- amorphous In-Ga mixed oxide with a molar In-to-Ga ratio of 2:1, O atom (bonded to 2 In and 1 Ga at 1.86 to 2.17 Å), defect-free, melt-quenched sample 3: HSE06 on r2SCAN geometries (remark: such values missed their lab check; a learned potential made the glass) ¹⁷O NMR quadrupolar coupling parameter C_Q -4.56 MHz
- amorphous In-Ga mixed oxide with a molar In-to-Ga ratio of 1:5, O atom (bonded to 4 Ga; to 3 Ga without the defect; 3.40 Å from the defect) at an O vacancy holding one H (charge +1; as H on metal; the missing O was bonded to 3 Ga; nearest metals Ga at 1.8 Å, Ga at 2.0 Å, Ga at 2.1 Å, Ga at 3.1 Å and Ga at 3.6 Å): LAK on r2SCAN geometries (remark: such values missed their lab check; a learned potential made the glass) ¹⁷O NMR quadrupolar coupling parameter C_Q -2.17 MHz